Crystal & Symmetry & Case & Theory & Remark & Result \\
\hline
Sn_5 cluster on monolayer WS$_{2}$ & - & lowest-energy geometry found, no chemical reaction with the support & GGA-PBEsol & the same calculation in r2SCAN+rVV10 missed its lab check; the program warned about an electronic state & E$_{b}$ = (E$_{slab}$ + n E$_{atom}$ − E$_{cluster}$/slab)/n 2.80 eV \\
hydroxylated m-HfO$_{2}$($\bar{1}$11) with 2.3 terminal and 2.3 bridging OH groups per nm² & - & band of the Si-Cl stretch of Cl bonded to Si (mixed with the skeletal bend at Si bonded to three Cl and two O; one mode per cell) at the reacting site after the step O-H* + SiCl4 → O-SiCl3* + HCl, in-plane cell area of 1.3 nm² & GGA-PBEsol & not checked against measurements; the product may have lower forms & IR intensity per cell from the dynamic dipole normal to the surface 9.7 km/mol \\
layered hexagonal (held flat) GaN with In on 8.33% of the cation sites & - & clamped to the wurtzite phase's (0001) plane at -3% biaxial strain, one quasi-random Ga44In4N48 cell & HSE06 on r2SCAN+rVV10 geometries & this method missed its lab check & computed band-gap energy (counting any defect levels) 2.40 eV \\
zinc-blende GaAs & F-43m & C on As's site next to a vacancy of As, net spin 0 μB at charge +2 and 1 μB at charge +1 & HISS & one charge is never the lowest (negative U); such values missed their lab check & ΔE$_{rel}$ at q = +2, initial geometry q = +1 0.59 eV; Huang–Rhys factor in charge state +2, starting from the geometry of charge state +1 43; effective phonon energy ħΩ in charge state +2, along the +2/+1 configuration coordinate 14 meV; ΔE$_{rel}$ at q = +1, initial geometry q = +2 0.33 eV; Huang–Rhys factor in charge state +1, starting from the geometry of charge state +2 27; effective phonon energy ħΩ in charge state +1, along the +2/+1 configuration coordinate 12 meV \\
amorphous In-Ga-Zn oxide (In:Ga:Zn = 1:1:2) & - & O atom (bonded to 1 In, 1 Ga and 1 Zn; 3.75 Å from the defect) at interstitial H (charge -1; as H on metal; nearest metals Ga at 1.7 Å, Zn at 1.8 Å, Zn at 2.3 Å, Ga at 2.4 Å and Ga at 3.5 Å) & HSE06 on r2SCAN geometries & such values missed their lab check; a learned potential made the glass; usually not the lowest form at this charge & NQCC C_Q for ¹⁷O 4.93 MHz \\
interstitial hydrogen close to the interface between HfO$_{2}$ and GaAs(110) & - & 5.4 Å into the amorphous HfO2 from interface 1, the upper (110) face of GaAs against HfO2, bonded to 1 O at charge +1, bonded to 2 Hf at charge -1 & HISS & one site in one model; shallow levels aren't counted & thermodynamically stable charge state for E$_{F}$ at the GaAs valence band maximum 1 e; charge state with the lowest formation energy for E$_{F}$ at the CBM of GaAs -1 e \\
fluorinated monoclinic ZrO2(001), with 7.5 bridging F per nm² & - & etch step *ZrF2 + *O + HF(g) + HF(g) → *ZrF2-F + *O-H + HF(g) (HF splitting its H-F bond over ZrF2 and O, with a second HF as the proton's relay), simulation cell of 1.07 nm² & RPBE//r2SCAN+rVV10 & not checked against measurements & co-adsorption energy of the two reactant molecules (negative if bound) -0.71 eV; ΔE (separated reactants → separated products) -0.87 eV; reaction energy from separated reactants to adsorbed products -1.18 eV; desorption energy E$_{des}$ of the volatile product 0.31 eV \\
the reaction CH2CH(CH2)NC(CH3)NC(CH2)CH2* → CH3CNCH(CH2)CH2* + CH2C(CH2)N* on Al-terminated NiAl(100) & - & - & rev-vdW-DF2 & not checked against measurements & Δ$_{r}$E for separately adsorbed species -0.78 eV \\
(0001) face of bare rhenium & - & ordered monolayer of the amine C6H7N (R-NH2 → RNH2*, R = phenyl), grafting density 5.08 molecules/nm², 2 per simulation cell & rev-vdW-DF2 & this kind of calculation missed its lab check; such tilts were far too large; not every molecule is bonded to the surface & avg. tail tilt vs. surface normal 41 deg \\
Hf–N bond scission in HfF$_{3}$-NHHf(OH)$_{3}$ (oxidized Hf nitride surface cluster) by aqueous HF in the presence of H$_{3}$O⁺ & - & via initial addition of the incoming ligand to the metal, 1 M etchant as a preformed complex, 3 added explicit waters & r2SCAN-D4/SMD//B3LYP-D4 & this method missed its lab check; includes the metal's uptake of water; the metal may hold too few waters; forms with a further bridge, which can be much lower, were left out & Gibbs free energy of the reactant complex relative to the separated reactants at 25 °C -214.3 kJ/mol; free energy of the Hf–F bond-forming transition state TS1 relative to the isolated reactants at 25 °C -186.3 kJ/mol; free energy at 25 °C of the intermediate with the bond unbroken and a new non-aqua ligand on the metal centre, relative to the isolated reactants -245.9 kJ/mol; ΔG$_{TS2}$ relative to the free reactants (Hf-N breaking, T = 25 °C) -200.1 kJ/mol; Gibbs free energy of the product complex relative to the separated reactants at 25 °C -331.2 kJ/mol \\
low-density a-InGaZnO$_{4}$ model with ρ = 5.53 g·cm⁻³ & - & O atom (neighbours Ga at 1.86 Å (which has 4 O), In at 2.10 Å (4 O), In at 2.14 Å (5 O)), defect-free, melt-quenched sample 6, broadened by 1 eV, energy scale aligned to the experimental peak of ZnO & LAK with a full core hole on r2SCAN geometries & such values missed their lab check; a learned potential made the glass & O K-edge absorption onset at a cross section of 0.25 Mb 531.71 eV; O K-edge XAS intensity-weighted average energy (IWAE, 528–548 eV) 538.19 eV; energy position of peak 1 of 2 in the O K-edge X-ray absorption near-edge structure 534.5 eV; hν at the 2nd of 2 O K-edge absorption maxima 537.6 eV \\
a Ga vacancy near the interface of pseudomorphic Al0.25Ga0.75N on GaN(0001) & - & 1.6 Å into the Al0.25Ga0.75N from interface 1, the Ga face, (0001), of GaN against Al0.25Ga0.75N, at a site bonded to 4 N & HISS & one site in one model; the defect moves or rebonds away from this site; a broken-symmetry spin state; the same calculation in HSE06 missed its lab check & Hubbard U of the defect level, U_eff, with q = +2 as the middle charge state -0.78 eV; Hubbard U of the defect level, U_eff, with q = +1 as the middle charge state 0.86 eV \\
C transport along the Σ9 (114) symmetric [1$\bar{1}$0]-tilt grain boundary in face-centered cubic Ir & - & - & RPBE & the same calculation in r2SCAN missed its lab check & diffusion barrier of interstitial C along [1$\bar{1}$0] 0.64 eV; diffusion barrier of interstitial C along [22$\bar{1}$] 2.12 eV \\
zinc-blende AlAs & F-43m & Cr on Al's site, net spin 3 μB at charge 0 and 4 μB at charge -1 & HSE06 & - & configuration coordinate displacement ΔQ for the 0/-1 transition 2.42 amu^½ Å; ΔR$_{max}$ between charge states 0 and -1 0.13 Å \\
HfZrO4 & Pc & Al on Hf's site next to W on Hf's site, polar orthorhombic phase, Hf and Zr in alternate (001) planes, charge +1 & r²SCAN & such values missed their lab check & initial-state O 1s ΔBE referenced to the defect-free host (1 atom, distance to defect center 2.9 Å, algebraic minimum over 2 nonequivalent sites at that distance) 0.73 eV; initial-state chemical shift of the oxygen 1s binding energy, referenced to the perfect lattice, for the atom with the higher value of 2 distinct kinds lying 2.9 Å from the centre of the defect 0.86 eV; O 1s binding energy shift relative to defect-free bulk in the initial-state approximation (single atom 3.2 Å from the defect centre) -0.09 eV; O 1s binding energy shift relative to defect-free bulk in the initial-state approximation (single atom 3.3 Å from the defect centre) 0.22 eV; O 1s binding energy shift relative to defect-free bulk in the initial-state approximation (single atom 3.5 Å from the defect centre) 0.17 eV; O 1s binding energy shift relative to defect-free bulk in the initial-state approximation (single atom 3.6 Å from the defect centre) 1.44 eV \\
cubic trinickel silicide & No. 221 & K$_{\mathrm{Ni}}$ & RPBE on r2SCAN geometries & not checked against measurements & K impurity formation energy, referenced to bulk K and bulk Ni 6.60 eV \\
beta-gallia & - & Ga-site vanadium, q = +2 defects on Ga(oct) sites at 1E20/cm³, excl. free-carrier scattering & r2SCAN + T-matrix and Boltzmann transport & this method missed its lab check on dopants that give free carriers; the defect's scattering is probably a little low; the change in the bonds probably reaches beyond the atoms calculated; the longest shear waves are probably too slow & mean phonon-defect scattering rate τ⁻¹ at 1 THz from the force-constant perturbation V$_{K}$ alone 0.86 ns⁻¹ \\
anatase (titania) & - & N$_{\mathrm{O}}$, M$_{tot}$ = 1 μ_B at q = +2, M$_{tot}$ = 0 μ_B at q = +1, metastable state at q = +1 & r²SCAN & one charge is never the lowest (negative U); it has rearranged away from the named sites; a lower electronic state was found; the host also self-traps holes; such energies were too low in their lab check & vertical emission energy for radiative capture of a hole by the defect in charge state +1 0.85 eV \\
amorphous Ga-Zn mixed oxide with a molar Ga-to-Zn ratio of 1:1 & - & Ga atom (neighbours O at 1.79, 1.83, 1.89 and 1.99 Å; nearest metal Zn at 2.76 Å; 2.69 Å from the defect) at an O vacancy (charge +2; the missing O was bonded to 2 Ga and 1 Zn; nearest metals Ga at 1.8 Å, Zn at 2.5 Å, Ga at 2.6 Å, Ga at 2.7 Å and Ga at 3.4 Å) & r²SCAN & such values missed their lab check; a learned potential made the glass; includes a lasting rearrangement of the glass & ⁷¹Ga NMR quadrupolar coupling parameter C_Q -17.3 MHz; asymmetry parameter η of the electric field gradient tensor 0.43 \\
amorphous indium gallium zinc oxide with an atomic ratio of In:Ga:Zn = 1:3:2 & - & Ga atom (bonded to 4 O; 3.66 Å from the defect) at an O vacancy with one H 2.2 Å away (charge -1; as H on metal; the missing O was bonded to 3 Ga; the metals nearest to the vacant site are Ga at 1.6 Å, Ga at 1.6 Å, Ga at 2.5 Å, Ga at 3.2 Å and Ga at 3.3 Å) & r²SCAN & not checked against measurements; a learned potential made the glass; metals trap two of the electrons, and in HSE06 such forms are almost never as stable as charge +1; without the cell's charged background, about 0.2 eV higher per unit of positive charge; with the core hole its sign may differ & initial-state chemical shift of the Ga 1s binding energy from its mean in the defect-free film -0.32 eV; Ga 1s binding energy shift without final-state effects, relative to the same atom in the absence of the defect -0.22 eV \\
4H-silicon carbide & - & Sc$_{\mathrm{Si}}$-V$_{\mathrm{C}}$ associate, 4H polytype, charge 0, spin 1/2, on the hexagonal site of C and the quasi-cubic site of Si, about Cs symmetry, nucleus: Si with 4 C at 1.88 to 1.89 Å, 3.01 Å from the atom with the most spin, mean of 2 alike & PBEsol on HSE06 geometries & - & integrated spin magnetization in the atom's Voronoi volume 0.013 electrons \\
a rearranged form of bare C54-TiSi2(001), after adsorbing 3.8 Br per nm² & - & 1.57 nm² cell & r2SCAN+rVV10 & a rebuilt layer, which a real surface needn't reach & Φ 5.21 eV; Δφ vs. the unmodified surface 0.71 eV \\
Si$_{36}$O$_{75}$H$_{6}$ model of amorphous SiO$_{2}$ with a 1:6 OH-to-Si ratio & - & reaction Si-OH + H2S → Si-SH + H2O of one molecule with one Si-OH bond, at a 1.62 Å scissile bond chosen as representative, where the attacked silicon has 4 O ligands and the leaving oxygen binds 1 H and 1 Si at 114° to the bond & r2SCAN on r2SCAN+rVV10 geometries & not checked against measurements; the glass is a bond-switching model & E(pre-reaction complex) − E(empty glass) − E(free molecule) -0.18 eV \\
tetragonal tungsten disilicide & No. 139 & interstitial C (C$_{\mathrm{i}}$) diffusion, C surrounded by 4 Si and 4 W at the rate-determining saddle point for three-dimensional diffusion & r²SCAN & - & shortest carbon-silicon distance 1.97 Å; shortest carbon-tungsten distance 2.51 Å; distance from C to the nearest ideal Si lattice site 1.74 Å; C hop length 1.60 Å \\